Calculated properties

SrCaAu2In8 (Pmm2) / DFT (r2SCAN) / density: 7.748 g/cm³ / mean distance to the nearest neighbour: 2.941 Å / lattice constant a: 4.645 Å / lattice constant b: 7.982 Å / lattice constant c: 8.325 Å / mean distance from the Au site to its 9 nearest neighbours: 3.055 Å
Y2CoGa8 (P4/mmm) / DFT-PBEsol / density of states within about 0.4 eV of the Fermi level: 0.343 states/eV per atom
CsCdH3 (Pm-3m) / DFT (r2SCAN) / energy of formation: -0.1 eV/atom
Rb2AgAsF6 (Fm-3m) / MS1 / calculated band gap: 2.5 eV
Ti3Mo5 (Im-3m) / hybrid DFT (HSE06) / density of states within about 0.2 eV of the Fermi level: 1.100 states/eV per atom
RbY2TlSe4 (P-6m2) / rSCAN / mean electron mass: 0.72 m_e
GeHfO3 (Pm-3m) / HSE06+BSE / refractive index at 589 nm with excitons: 3.012
In2ZrBr6 (R-3) / HLE17 (remark: doubtful) / hole mass (harmonic mean over directions): 1.249 m_e
AuSn (P4/mmm) / PET-MAD-S 1.6 (machine-learned potential) (remark: doubtful) / energy of formation: 0.1 eV/atom; vs experiment: AuSn (hexagonal, P63/mmc): formation enthalpy -30.5 kJ/mol (298 K)
BaAs2H8 (C2/m) / r2SCAN+D3(BJ) / hole mass (harmonic mean over directions): 0.522 m_e
V2S5 (vanadium(V) sulfide) (P21/m) / rev-vdW-DF2 / density of states within about 0.4 eV of the Fermi level: 0.255 states/eV per atom
NbRu2Al (P4/mmm) / DFT-PBEsol / lowest optical phonon at the zone centre (negative if imaginary): 157.0 cm⁻¹